Calculated properties

compound  case  theory  remark  μ_V (Hirshfeld) [Bohr magnetons]  net magnetic moment (spin) [Bohr magnetons]
one V atom on free-standing monolayer 1T-HfSe2 with two Se vacancies, one in each face and as close as they can be  at its deepest site  r²SCAN+rVV10  the spin state depends on the k-mesh  3.23  3